DFT results

tetragonal Zr3GeO8 (101) deposited on face-centered cubic Au (111) was studied in r2SCAN+rVV10 (remark: this method missed its lab check), where its film ε_∞,zz (z along the surface normal) equals 4.86.

Within r2SCAN+rVV10, cubic BaF2 (111) deposited on body-centered cubic Mo (111) (remark: this method missed its lab check) is found to have a film ε_∞,zz (z along the surface normal) of 2.30.

Within r2SCAN+rVV10, t-HfO2 (001) (distorted by relaxation) deposited on tetragonal MoO2 (001) (remark: this method missed its lab check) is found to have a film ε_∞,zz (z along the surface normal) of 4.55.

Within r2SCAN+rVV10, cubic SiC2N4 (111) (distorted by relaxation) deposited on 1L WS2 (remark: carriers leaked into the film; this method missed its lab check) is found to have a film ε_∞,zz (z along the surface normal) of 2.45.

P42/nmc HfO2(100), distorted by relaxation, on P42/mnm RuO2(100) was studied in r2SCAN+rVV10 (remark: this method missed its lab check), where its film ε_∞,zz (z along the surface normal) equals 4.88.

Within r2SCAN+rVV10, rhombohedral Ga2O3 (0001) deposited on fcc Cu (111) (remark: this method missed its lab check) is found to have a film ε_∞,zz (z along the surface normal) of 3.95.

Within r2SCAN+rVV10, orthorhombic LaScO3 (100) deposited on GdFeO3-type SrRuO3 (100) (remark: this method missed its lab check) is found to have a film ε_∞,zz (z along the surface normal) of 4.65.

Within r2SCAN+rVV10, orthorhombic LaYO3 (100) deposited on cubic Fe (100) (remark: this method missed its lab check) is found to have a film ε_∞,zz (z along the surface normal) of 4.32.

Fm-3m SrF2(110) on Fm-3m Pd(110) was studied in r2SCAN+rVV10 (remark: this method missed its lab check), where its film ε_∞,zz (z along the surface normal) equals 2.18.

cubic SrF2 (111) deposited on 1L ZrS2 was studied in r2SCAN+rVV10 (remark: this method missed its lab check), where its film ε_∞,zz (z along the surface normal) equals 2.18.

Within r2SCAN+rVV10, R-3c LaAlO3(01-12) on Fm-3m Ir(100) (remark: this method missed its lab check) is found to have a film ε_∞,zz (z along the surface normal) of 4.44.

Within r2SCAN+rVV10, Fm-3m CaF2(110) on P42/mnm IrO2(100) (remark: this method missed its lab check) is found to have a film ε_∞,zz (z along the surface normal) of 2.21.

rhombohedral YOF (0001) deposited on body-centered cubic Ta (100) was studied in r2SCAN+rVV10 (remark: this method missed its lab check), where its film ε_∞,zz (z along the surface normal) equals 3.11.

R3c LiNbO3(11-20) on Fm-3m Ni(100) was studied in r2SCAN+rVV10 (remark: this method missed its lab check), where its film ε_∞,zz (z along the surface normal) equals 5.06.

monoclinic Ta2O5 (111) deposited on cubic Fe (110) was studied in r2SCAN+rVV10 (remark: this method missed its lab check), where its film ε_∞,zz (z along the surface normal) equals 5.01.

orthorhombic YF3 (010) deposited on cubic TaC (100) was studied in r2SCAN+rVV10 (remark: this method missed its lab check), where its film ε_∞,zz (z along the surface normal) equals 2.59.